DFT results

adsorbed gold cluster of 6 atoms on single-layer MoTe2, lowest heaped or upright form | r2SCAN+rVV10 | shortest Au-Au distance within the cluster: 2.67 Å | shortest distance to a surface Te atom: 2.67 Å | net Bader charge on the cluster: -0.63 e | net Hirshfeld spin moment on the cluster: 0.0 μB | adhesion energy against the free cluster frozen in this shape (positive if bound): 3.67 eV
adsorbed gold cluster of 2 atoms on single-layer MoSe2, lowest heaped or upright form | r2SCAN+rVV10 | shortest Au-Au distance within the cluster: 2.48 Å | shortest distance to a surface Se atom: 2.39 Å | net Bader charge on the cluster: -0.19 e | net Hirshfeld spin moment on the cluster: 0.0 μB | adhesion energy against the free cluster frozen in this shape (positive if bound): 1.45 eV
5-atom Au cluster on the bare RuO2(110) surface, lowest flat-lying form | DFT (PBEsol) (remark: the slab's magnetism may be an artefact) | shortest Au-Au distance within the cluster: 2.57 Å | shortest distance to a surface O atom: 2.15 Å | net Bader charge on the cluster: 0.74 e | net Hirshfeld spin moment on the cluster: 0.0 μB | adhesion energy against the free cluster frozen in this shape (positive if bound): 5.50 eV